First-principles data

trigonal BaCd2CSe in P3m1, ε_biaxial = -1%, strain plane (0001) in the ordered-cell basis by GGA-PBEsol → calculated occupied-unoccupied gap 0.000 eV